| Crystal | Symmetry | System | Theory | Remark | Result |
|---|---|---|---|---|---|
| HfPd7 | Fm-3m | P = 3 GPa | r2SCAN | - | cell parameter a 7.858 Å; ρ 12.64 g/cm^3; mean nearest-neighbour distance 2.778 Å |
| TiCo5 | F-43m | - | r2SCAN | doubtful | cell parameter a 6.568 Å; ρ 8.031 g/cm^3; mean nearest-neighbour distance 2.452 Å |
| NaSrSnNbO6 | F-43m | - | HSE06 | - | cell parameter a 7.993 Å; ρ 5.440 g/cm^3; mean nearest-neighbour distance 2.142 Å |
| K2Ag | P6/mmm | - | r2SCAN | - | cell parameter a 5.859 Å; lattice parameter c 3.826 Å; ρ 2.716 g/cm^3; mean nearest-neighbour distance 3.530 Å |